{"formula": "CaGeTe2", "sg": "R-3m", "case": "at 2 GPa", "xc": "HSE", "computed smallest direct gap [eV]": 2.089}
{"formula": "AgCdGaSe3", "sg": "Cm", "case": "on the lattice of AgCdInSe3", "xc": "HSE", "computed smallest direct gap [eV]": 0.718}
{"formula": "β-Ge3N4", "xc": "MN12-SX", "computed smallest direct gap [eV]": 3.241}
{"formula": "ordered Ge0.5Si0.5C", "sg": "P-4m2", "case": "+2.4% biaxial strain in the (001) plane, other dimensions held", "xc": "HSE", "computed smallest direct gap [eV]": 2.583}
{"formula": "Cd3SSe2", "sg": "P3m1", "xc": "M06-SX", "computed smallest direct gap [eV]": 1.629}
{"formula": "Mg3ZnSe4", "sg": "Amm2", "case": "+2% biaxial strain in the (010) plane", "xc": "HSE", "computed smallest direct gap [eV]": 2.969}
{"formula": "A-type La2O3", "case": "+1.2% shear strain between [0001] and [11-20]", "xc": "GW (G0W0@r2SCAN)", "computed smallest direct gap [eV]": 5.843, "experimental value": "La2O3 (C-form, Ia-3): optical gap 5.6 eV (film, onset of strong absorption, UV absorption edge)"}
{"formula": "MgO6Sc2Sn", "sg": "R3", "case": "at 8 GPa", "xc": "DD-r2SCANH", "computed smallest direct gap [eV]": 7.095}
{"formula": "triclinic Mg2O7V2", "case": "+1.6% uniaxial strain along [100], other dimensions held", "xc": "HLE17", "computed smallest direct gap [eV]": 2.709}
{"formula": "AgAlO2", "sg": "P63/mmc", "xc": "HSE", "computed smallest direct gap [eV]": 4.146}
{"formula": "hexagonal BaBr2", "case": "+1.5% uniaxial strain along [1-100]", "xc": "HSE", "computed smallest direct gap [eV]": 4.951}
{"formula": "ordered CaS0.25Se0.75", "sg": "Cmmm", "case": "-3.6% biaxial strain in the (001) plane", "xc": "GGA-PBEsol", "computed smallest direct gap [eV]": 1.603}
{"formula": "Li5GaO4", "sg": "P2/m", "xc": "TPSS", "computed smallest direct gap [eV]": 3.847}
{"formula": "NiO6SrTe", "sg": "P312", "case": "+1.2% biaxial strain in the (0001) plane", "xc": "DD-RSH-CAM+SOC", "computed smallest direct gap [eV]": 4.751}
{"formula": "AgMg2GaO4", "sg": "I-42m", "case": "+3.38% shear strain between [001] and [100]", "xc": "GGA-PBEsol", "computed smallest direct gap [eV]": 1.274}
{"formula": "Cd4CsP3", "sg": "P4/mmm", "xc": "DD-r2SCANH", "computed smallest direct gap [eV]": 1.175}